Calculated properties

Q: What does DFT (r2SCAN) give for an O atom (neighbours In at 2.03 Å (which has 5 O), In at 2.04 Å (5 O), In at 2.36 Å (6 O); 3.99 Å from the defect) at an O vacancy (charge 0; the missing O was bonded to 1 In, 1 Ga and 2 Zn; nearest metals In at 1.6 Å, Zn at 1.8 Å, Ga at 2.3 Å, Zn at 2.8 Å and Ga at 3.4 Å) in InGaZnO4 (amorphous, quench rate = 270 K/ps) (remark: such values missed their lab check; a learned potential made the glass)?
A: The ¹⁷O quadrupolar coupling constant C_Q is 3.90 MHz and the EFG asymmetry parameter η is 0.38.